DFT results

formula  space group  case  theory  remark  result
Ag2YTm  Fm-3m  -  DFT (PBE)  -  DOS within ~0.2 eV of E_F 2.360 states/eV per atom; average electron speed at the Fermi level 1.591 10⁵ m/s; spin polarization near E_F -72.73 %; largest atomic spin magnetic moment 1.327 μB
ZrHf2Y  P-6m2  -  vdW-DF-C09  -  DOS within ~0.2 eV of E_F 0.909 states/eV per atom; average electron speed at the Fermi level 2.694 10⁵ m/s
TiCrN  P3m1  -  r2SCAN meta-GGA  doubtful: the average over energy may be far from the value at the Fermi level itself, and can even change the other way  DOS within ~0.2 eV of E_F 0.432 states/eV per atom
CdI2-type vanadium ditelluride  -  -  PW91  -  DOS within ~0.2 eV of E_F 0.695 states/eV per atom; average electron speed at the Fermi level 3.192 10⁵ m/s; spin polarization near E_F 0.20 %; largest atomic spin magnetic moment 0.652 μB
ZnCo2As  Fm-3m  -  r²SCAN+rVV10  -  DOS within ~0.2 eV of E_F 0.384 states/eV per atom; average electron speed at the Fermi level 5.159 10⁵ m/s; spin polarization near E_F 1.10 %; largest atomic spin magnetic moment 0.895 μB
Ag6AuPd  P4/mmm  -3% uniaxial deformation along [001], cell otherwise fixed  r2SCAN meta-GGA  -  DOS within ~0.2 eV of E_F 0.215 states/eV per atom; total energy per atom referenced to zero strain 7.009 meV/atom; σ (uniaxial, tension positive) -4.673 GPa
Co4NbTa  F-43m  -  DFT (PBEsol)  -  DOS within ~0.2 eV of E_F 1.539 states/eV per atom
ZrTiN2  P-6m2  -  DFT-LDA  -  DOS within ~0.2 eV of E_F 0.272 states/eV per atom; average electron speed at the Fermi level 5.142 10⁵ m/s
Ag2CuPb  Pmn21  -  PBE+D3  -  DOS within ~0.2 eV of E_F 0.283 states/eV per atom
V6SnSb  Pm-3  +2% biaxial strain in the (110) plane, other dimensions held  DFT (PBE)  -  DOS within ~0.2 eV of E_F 0.996 states/eV per atom; total energy per atom referenced to zero strain 12.91 meV/atom; average in-plane stress (σ_xx + σ_yy)/2 (tensile > 0) 6.710 GPa
MoReSe4  P-6m2  -  PBE+D3(BJ)  -  DOS within ~0.2 eV of E_F 0.564 states/eV per atom
SiGe  P63/mmc  -  DFT (PBEsol)  -  DOS within ~0.2 eV of E_F 0.368 states/eV per atom; average electron speed at the Fermi level 11.28 10⁵ m/s
Pt3CoGe4  Pm  +1.5% biaxial strain parallel to (001)  r2SCAN meta-GGA  doubtful: the average over energy may be far from the value at the Fermi level itself, and can even change the other way  DOS within ~0.2 eV of E_F 0.322 states/eV per atom
CSi7  R3  -1% uniaxial strain along [11-20]  GFN1-xTB (tight binding)  -  DOS within ~0.2 eV of E_F 0.148 states/eV per atom; total energy per atom referenced to zero strain 0.675 meV/atom; σ (uniaxial, tension positive) -1.168 GPa
CsCl-type AlPd  -  -1% biaxial strain parallel to (110)  DFT (PBE)  -  DOS within ~0.2 eV of E_F 0.319 states/eV per atom; average electron speed at the Fermi level 10.39 10⁵ m/s; total energy per atom referenced to zero strain 2.356 meV/atom; average in-plane stress (σ_xx + σ_yy)/2 (tensile > 0) -2.687 GPa
InB3N4  P-6m2  -  DFT-LDA  -  DOS within ~0.2 eV of E_F 0.072 states/eV per atom
Ga2Pd2Sm  I4/mmm  -  DFT (PBEsol)  -  DOS within ~0.2 eV of E_F 2.336 states/eV per atom; spin polarization near E_F 73.11 %; largest atomic spin magnetic moment 5.612 μB
TaVC  P3m1  -  DFT-LDA  -  DOS within ~0.2 eV of E_F 0.437 states/eV per atom; average electron speed at the Fermi level 2.562 10⁵ m/s
NbMoCo6  P-6m2  -  r2SCAN meta-GGA  -  DOS within ~0.2 eV of E_F 0.944 states/eV per atom
Nb2Zr2HfN5  R3m  under 16 GPa  PW91  -  DOS within ~0.2 eV of E_F 0.336 states/eV per atom
ZrMg7  Fm-3m  -  DFT (PBEsol)  doubtful  DOS within ~0.2 eV of E_F 0.947 states/eV per atom
Cu3Mg2O5  R3m  -  rSCAN  -  DOS within ~0.2 eV of E_F 0.722 states/eV per atom
Mn3Fe3Co2  P-4m2  -  DFT (PBEsol)  doubtful  DOS within ~0.2 eV of E_F 0.879 states/eV per atom; spin polarization near E_F 42.65 %; largest atomic spin magnetic moment 2.505 μB
VMoN2  P-3m1  +3% biaxial strain in the (0001) plane  DFT-LDA  -  DOS within ~0.2 eV of E_F 0.497 states/eV per atom; average electron speed at the Fermi level 4.566 10⁵ m/s